GaAlAs2:Cd (P-4m2, [Cd] = 6.8×10²⁰ cm⁻³, 6.25% of Al sites), ordered alloy supercell, periodic charge-neutral doping, pristine r2SCAN lattice constants, SOC not included / TASK on r2SCAN geometries (remark: not checked against measurements) / E_F depth below E_V (undoped host in the RBA, same hole density p) 0.192 eV / rigid-band density of states at the Fermi level of the undoped host at the same hole concentration 5.7e+21 per eV per cm³
uncovered β-Ga2O3 (010) surface, ordered monolayer of the sulfonic acid C4H10O3S (R-SO3H → RSO3* + H*, R = butyl, H* on a surface anion), areal density 4.37 nm⁻², 3-molecule supercell / rev-vdW-DF2 (remark: this kind of calculation missed its lab check; such changes were mostly too negative) / ΔΦ (vacuum level shift, no band bending) -1.15 eV
hydroxylated wurtzite ZnO(0001), with 5.6 bridging OH per nm², ordered monolayer of the aminosilane C12H29NSi (O-H* + R-SiMe2(NMe2) → O-SiMe2R* + HNMe2, R = octyl), 2.77 molecules per nm², 1 per cell / BEEF-vdW on rev-vdW-DF2 geometries (remark: not checked against measurements; the polar slab has an unscreened field) / ΔE_rxn per molecule (vs uncoated surface + gas, negative if favourable) -1.07 eV
hydroxylated α-Al2O3(0001) surface with 5.1 terminal and 5.1 bridging OH groups per nm², O atom (bonded to C, and to Al of the surface) of intact adsorbed acetylacetone (enol), 0.73 nm⁻² coverage / r2SCAN ΔSCF on r2SCAN+rVV10 geometries (remark: a bond of the surface opens) / BE(O 1s) relative to E_vac of the surface prior to adsorption (single-line experimental calibration) 538.49 eV / O 1s binding energy shift relative to the substrate peak 1.97 eV / O 1s core-level shift excluding final-state screening, relative to the same line of the substrate 1.90 eV / screening component of the substrate-referenced oxygen 1s binding-energy shift 0.07 eV
amorphous SnO2, one N2 molecule, at one cell's lowest site, centred 2.13 Å from the nearest atom of the undisturbed glass, closest contact N to Sn 2.26 Å / PBE0-D3(BJ) on r2SCAN+rVV10 geometries (remark: not checked against measurements; a learned potential made the glass; for the intact gas, which may also react with the glass) / insertion energy (from the gas phase, negative when bound) 2.05 eV
Mo adatom on the Mo/Si-terminated (103) surface of C11b MoSi2, ideal bulk termination / DFT-PBEsol (remark: the same calculation in r2SCAN missed its lab check on pure metals' adatoms; its lowest form is Mo on Si's site plus Si adatom; a lower path may exist; this ideal face wouldn't be stable in equilibrium; may not be converged with the cell's size) / activation energy for diffusion perpendicular to [010] (formation + migration), stoichiometric crystal at 300 °C 3.79 eV
amorphous In-Ga-Zn-O (In:Ga:Zn = 2:1:2), Zn atom (bonded to 4 O; 3.90 Å from the defect) at an O vacancy holding one H (charge +1; as H on metal; the missing O was bonded to 1 In and 3 Zn; nearest metals Zn at 1.9 Å, Zn at 2.3 Å, Zn at 2.5 Å, In at 2.8 Å and Zn at 3.8 Å) / LAK on r2SCAN geometries (remark: such values missed their lab check; a learned potential made the glass) / ⁶⁷Zn quadrupolar coupling constant C_Q 15.7 MHz
monoclinic hafnium(IV) oxide in P21/c, monoclinic, S-Y pair (S_O–Y_Hf), +3 charge state, on the oxygen site with 3 hafnium neighbors between 2.04 and 2.14 Å / DFT (r2SCAN) (remark: such values missed their lab check) / defect-induced change in the 1s binding energy of one oxygen atom 3.2 Å from the center of the defect (initial-state model, relative to the perfect crystal) 0.44 eV / initial-state ΔE_B(O 1s), defective minus perfect crystal, for a single atom 3.3 Å from the defect centre (lower signed value of 2 site types there) 0.66 eV / O 1s BE shift vs. defect-free bulk in the initial-state approximation (single atom 3.3 Å from the defect centre, higher-valued of 2 environments at this distance) 0.93 eV / defect-induced change in the 1s binding energy of one oxygen atom 3.4 Å from the center of the defect (initial-state model, relative to the perfect crystal) 0.70 eV / defect-induced change in the 1s binding energy of one oxygen atom 3.8 Å from the center of the defect (initial-state model, relative to the perfect crystal) 0.42 eV / defect-induced change in the 1s binding energy of one oxygen atom 4.3 Å from the center of the defect (initial-state model, relative to the perfect crystal) 0.82 eV